Simulation summary

Crystal	Case	Functional	Remark	Lower limit of log10 of the uptake rate on TiN(100) over that on Si3N4 at 250 °C	Lower limit of log10 of the uptake rate on TiN(100) over that on Si3N4 at 400 °C	Lower limit of log10 of the uptake rate on TiN(100) over that on Si3N4 at 550 °C	Upper limit of the common logarithm of the ratio of the uptake rate on the (100) surface of TiN to that on Si3N4 at 250 °C	Upper limit of the common logarithm of the ratio of the uptake rate on the (100) surface of TiN to that on Si3N4 at 400 °C	Upper limit of the common logarithm of the ratio of the uptake rate on the (100) surface of TiN to that on Si3N4 at 550 °C
bare TiN(100) compared with a-Si3N4 terminated by 4.3 NH2 and 4.3 NH groups per nm²	initial uptake of SiH2I2 after the inhibitor aniline (100 Pa; a full layer wherever it stays), p_precursor = 10 Pa	transition-state theory on r2SCAN+rVV10 (no better than guessing on published processes)	this method missed its lab check on sticking probabilities; first steps on ideal surfaces, not a film's selectivity; one patch of a glass that a learned potential made; the limits are for a further step that takes 1 s or no time; the slab has a lower form; this approach missed its lab check on selectivity; uptake on TiN(100) is rough	-20.2	-18.1	-16.8	-11.2	-8.2	-6.3